crystal, case, theory, remark, activation barrier (from the adsorbed state) [eV], transition-state energy (relative to the separated reactants) [eV], reverse barrier (from the adsorbed products) [eV]
"SiO2 (amorphous, free surface OH: 1.4 nm⁻²)", "etch step (*O)SiF3 + H2O(g) → *OH + SiF3(OH)(g) (H2O breaking the last Si-O back bond; once the site has reacted with 2 HF), initial d(Si-F) = 1.56, 1.57, 1.58 Å and d(Si-O) = 1.59 Å at the reacting Si, 1.59 Å bond broken, cell area 1.45 nm²", r²SCAN+rVV10, "this method missed its lab check on barriers; a higher saddle may lie on the way; one patch of a glass that a learned potential made; one site of one small amorphous model; the surface is metastable, as it has a lower form", 1.02, 0.39, 0.93